DFT results

formula & symmetry & system & theory & remark & result \\
\hline
FePtB$_{2}$ & Pmc2$_{1}$ & at the lattice parameters of FeNiB$_{2}$ & DFT (PBEsol) & - & mean NN distance 1.900 Å; average of the 7 shortest interatomic distances from the Pt site 2.133 Å \\
Pb2Si3Ge5 & R3m & on the lattice of Sn2Si3Ge5 & DFT (PBE) & - & mean NN distance 2.476 Å; average of the 4 shortest interatomic distances from the Pb site 2.655 Å \\
BiSbTe$_{3}$ & - & 2D sheet & DFT (PBEsol) & - & mean NN distance 3.033 Å; height difference Δz between the highest and lowest atoms 7.422 Å; lattice parameter a 4.282 Å; average distance from the Te site to its first coordination shell 3.093 Å \\
WMo & Cmmm & shear strain of +4.5% between the [100] and [001] directions & DFT (PBEsol) & - & mean NN distance 2.660 Å; smallest first-neighbour distance of tungsten 2.660 Å; longest W bond length in the first coordination shell 2.776 Å \\
Y3NiAlS7 & P63 & +2% biaxial strain in the (0001) plane, other dimensions held & DFT (PBE) & not the ground state & mean NN distance 2.447 Å \\
PbMg2SSe2 & P-3m1 & on the lattice of PbCd2SSe2 & DFT (PBE) & - & mean NN distance 2.860 Å; average of the 6 shortest interatomic distances from the Mg site 2.811 Å \\
ScIn$_{2}$Ga$_{3}$N$_{6}$ & P31m & at the lattice parameters of ScIn$_{2}$Al$_{3}$N$_{6}$ & DFT (PBEsol) & - & mean NN distance 1.965 Å; average of the 4 shortest interatomic distances from the Ga site 1.965 Å \\
LiBiTi$_{2}$O$_{6}$ & Pmm2 & ε = +2.4% along [100], all other strain components zero & DFT (PBE) & - & mean NN distance 1.923 Å; smallest first-neighbour distance of lithium 2.001 Å; longest Li bond length in the first coordination shell 2.038 Å \\
NaLiV$_{4}$O$_{8}$ & F$\bar{4}$3m & at the lattice parameters of NaLiTi$_{4}$O$_{8}$ & DFT (PBE) & - & mean NN distance 2.025 Å; average of the 6 shortest interatomic distances from the V site 2.016 Å \\
zirconium monosulfide & P4/nmm & -2.25% biaxial strain parallel to (001), zero out-of-plane strain & DFT-LDA & - & mean NN distance 2.538 Å; smallest first-neighbour distance of zirconium 2.538 Å; longest Zr bond length in the first coordination shell 2.721 Å \\
MgZnF$_{4}$ & Cmmm & ε = +1.6% along [010], all other strain components zero & DFT-LDA & - & mean NN distance 1.979 Å; smallest first-neighbour distance of magnesium 1.975 Å; longest Mg bond length in the first coordination shell 1.984 Å \\
tin selenide & - & 2D sheet, -1% in-plane biaxial strain & DFT (PBEsol) & - & mean NN distance 2.690 Å; height difference Δz between the highest and lowest atoms 2.733 Å; smallest first-neighbour distance of tin 2.690 Å; longest Sn bond length in the first coordination shell 2.969 Å \\